{"compound": "coherent epitaxial Si0.75Ge0.25 film on Si(001)", "system": "Si atom (bonded to 3 Si at 2.34 to 2.43 Å; 2.1 Å from the defect's centre; 7.6 Å into the Si0.75Ge0.25 from the other interface) at a Si vacancy (charge -2; 7.6 Å into the Si0.75Ge0.25 from the interface) in a stack", "method": "HSE06", "remark": "one small model of the interface", "q_IAO(Si) in the ground state [e]": -0.10}
{"compound": "substitutional Mn on Ti sites at the (113) twin boundary in C54 TiSi2", "system": "solute density 1.4 per nm², axis labels chosen so that a < b < c", "method": "PBEsol", "remark": "not checked against measurements", "most-stable-site segregation energy, bulk TiSi2 same-site reference, negative when bound [eV]": -1.02}
{"compound": "monoclinic HfO2", "system": "Si–Lu defect pair (Si_Hf–Lu_Hf), charge 0, spin 1/2, about C1 symmetry, nucleus: Hf with 7 O at 2.02 to 2.32 Å, 2.11 Å from the atom with the most spin", "method": "PBEsol on HSE06 geometries", "remark": "a lower, rearranged state exists", "N↑ − N↓ in the atom's Voronoi cell [electrons]": 0.000}
{"compound": "reaction Al(iPr-amd)(CH3)2* → Al(iPr-amd)(CH3)* + CH3* on Al-terminated NiAl(100)", "system": "iPr-amd: N,N'-diisopropylacetamidinate", "method": "harmonic transition-state theory on r2SCAN+rVV10//rev-vdW-DF2", "remark": "the same calculation in rev-vdW-DF2 missed its lab check on barriers", "log10(k_f/s⁻¹) at 200 °C": 8.0, "log10(k_f/s⁻¹) at 300 °C": 8.9, "log10(k_f/s⁻¹) at 400 °C": 9.5, "log10(k_rev/s⁻¹) at 300 °C, per site at unit coverages": 1.0, "log10 of the reactive sticking coefficient at 300 °C": 0.0}